Task: estimate the ωB97X-D3(BJ) result for the reactant complex of the gas-phase oxidative addition Rh(Me-amd)(CO)2 + N2H4 → Rh(Me-amd)(NH2)2(CO)2 (singlet; Me-amd: N,N'-dimethylacetamidinate).
Answer: entropy at 298 K and 1 bar relative to the separated reactants -175.2 J/(mol K) and total Hirshfeld charge on the first reactant's atoms -0.11 e